Q: What does CCSD(T)//ωB97X-D3(BJ) give for the gas-phase dissociative ionization e⁻ + TaCl3(OMe) → TaCl2(OMe)⁺ + Cl + 2 e⁻ (remark: not checked against measurements)?
A: The thermochemical threshold energy at 0 K is 11.08 eV.

Q: What does B2GP-PLYP-D3(BJ)//ωB97X-D3(BJ) give for the gas-phase dissociative electron attachment e⁻ + ZrPh(OMe)3 → Zr(OMe)3 + Ph⁻ (remark: not checked against measurements)?
A: The thermochemical threshold energy at 0 K is 2.57 eV.

Task: estimate the B2GP-PLYP-D3(BJ)//ωB97X-D3(BJ) result for the gas-phase dissociative electron attachment e⁻ + MoCl5(OSiMe3) → MoCl4(OSiMe3) + Cl⁻ (remark: not checked against measurements).
Answer: thermochemical threshold energy at 0 K -1.88 eV

Q: What does B2GP-PLYP-D3(BJ)//ωB97X-D3(BJ) give for the gas-phase dissociative ionization e⁻ + Pd(NH2)(hfac) → Pd(hfac) + NH2⁺ + 2 e⁻ (hfac: hexafluoroacetylacetonato) (remark: not checked against measurements)?
A: The thermochemical threshold energy at 0 K is 13.17 eV.

Q: What does B2GP-PLYP-D3(BJ)//ωB97X-D3(BJ) give for the gas-phase dissociative electron attachment e⁻ + Co(NH2)(iPr-amd) → Co(NH2) + iPr-amd⁻ (iPr-amd: N,N'-diisopropylacetamidinato) (remark: not checked against measurements)?
A: The thermochemical threshold energy at 0 K is 2.39 eV.

Task: estimate the CCSD(T)//ωB97X-D3(BJ) result for the gas-phase dissociative ionization e⁻ + Cr(acac) → Cr⁺ + acac + 2 e⁻ (acac: acetylacetonato) (remark: not checked against measurements).
Answer: thermochemical threshold energy at 0 K 10.42 eV

Q: What does ωB97M-V//ωB97X-D3(BJ) give for the gas-phase dissociative electron attachment e⁻ + AsMe2(NiPr2) → AsMe2 + NiPr2⁻ (remark: not checked against measurements)?
A: The thermochemical threshold energy at 0 K is 1.62 eV.

Task: estimate the CCSD(T)//ωB97X-D3(BJ) result for the gas-phase ion-pair formation e⁻ + CrO2H(OiPr) → Cr(O)H(OiPr)⁺ + O⁻ + e⁻ (remark: not checked against measurements; some of this molecule's thresholds have a large triples correction).
Answer: thermochemical threshold energy at 0 K 12.49 eV

Task: estimate the PBE0-D3(BJ)//ωB97X-D3(BJ) result for the gas-phase dissociative electron attachment e⁻ + CuCp(NH3) → Cu(NH3)⁻ (as loosely held pieces) + Cp (remark: not checked against measurements).
Answer: thermochemical threshold energy at 0 K 2.27 eV

Task: estimate the r²SCAN-D4//ωB97X-D3(BJ) result for the gas-phase dissociative ionization e⁻ + Cr(CO)5(NCMe) → Cr(CO)5⁺ + MeCN + 2 e⁻ (NCMe: acetonitrile) (remark: not checked against measurements; the double hybrid and the other functionals disagree; a ground state's spin is unsure).
Answer: thermochemical threshold energy at 0 K 9.76 eV

Q: What does B2GP-PLYP-D3(BJ)//ωB97X-D3(BJ) give for the gas-phase dissociative ionization e⁻ + InH2(SMe) → InH2 + SMe⁺ (rearranged) + 2 e⁻ (remark: not checked against measurements)?
A: The thermochemical threshold energy at 0 K is 11.03 eV.

Task: estimate the PBE0-D3(BJ)//ωB97X-D3(BJ) result for the gas-phase dissociative electron attachment e⁻ + Ti(SiH3)(NMe2)3 → Ti(NMe2)3 + SiH3⁻ (remark: not checked against measurements).
Answer: thermochemical threshold energy at 0 K 1.10 eV

Q: What does CCSD(T)//ωB97X-D3(BJ) give for the gas-phase dissociative ionization e⁻ + MgCl(NEtMe) → Mg(NEtMe)⁺ (rearranged) + Cl + 2 e⁻ (remark: not checked against measurements)?
A: The thermochemical threshold energy at 0 K is 11.49 eV.

Q: What does r²SCAN-D4//ωB97X-D3(BJ) give for the gas-phase dissociative electron attachment e⁻ + P(SiMe3)Cl2 → PCl2⁻ + SiMe3 (remark: not checked against measurements)?
A: The thermochemical threshold energy at 0 K is 1.25 eV.

Q: What does r²SCAN-D4//ωB97X-D3(BJ) give for the gas-phase dissociative electron attachment e⁻ + Y(NEtMe)2(OH) → Y(NEtMe)2⁻ + OH (remark: not checked against measurements)?
A: The thermochemical threshold energy at 0 K is 4.69 eV.

Q: What does r²SCAN-D4//ωB97X-D3(BJ) give for the gas-phase dissociative ionization e⁻ + Mn(OH)(Me-amd) → Mn(Me-amd) + OH⁺ + 2 e⁻ (Me-amd: N,N'-dimethylacetamidinato) (remark: not checked against measurements)?
A: The thermochemical threshold energy at 0 K is 17.30 eV.